compound, case, functional, remark, result
anatase TiO2(001) hydroxylated to 4.7 terminal OH groups/nm², "surface Ti atom (bonded to 6 O; 1.5 Å below the adsorbate-free surface's top heavy atom) beside intact adsorbed HfI4, coverage 0.78 per nm²", r2SCAN+rVV10, the real surface's full reconstruction is left out, min. Ti-O bond distance 1.88 Å; length of the longest titanium–oxygen bond 2.13 Å
"bare cubic TaN(100), distorted", "Ti atom (bonded to 4 O, and to N of the surface) of intact adsorbed Ti(OiPr)4, coverage 0.65 per nm²", r2SCAN+rVV10, "the thin slab distorts; the surface is metastable, as it has a lower form", min. Ti-O bond distance 2.02 Å; length of the longest titanium–oxygen bond 2.12 Å; Ti(adsorbate)-N(surface) bond distance 2.00 Å; height h above the top non-H atom of the adsorbate-free slab 1.4 Å
clean Mo(110), "Ti atom (bonded to 4 O, and to 2 Mo of the surface) of intact adsorbed Ti(OMe)4, coverage 0.89 per nm²", r2SCAN+rVV10, -, min. Ti-O bond distance 1.95 Å; length of the longest titanium–oxygen bond 2.00 Å; Ti(adsorbate)-Mo(surface) bond distance 2.64 Å; height h above the top non-H atom of the adsorbate-free slab 2.1 Å